{"compound": "Zr2Al3", "space_group": "Fdd2", "system": "tungsten-for-zirconium substitution (W_Zr), 1 in 12", "method": "r²SCAN+rVV10", "D(E) averaged from about 0.4 eV below to about 0.4 eV above EF [states/eV per atom]": 0.429}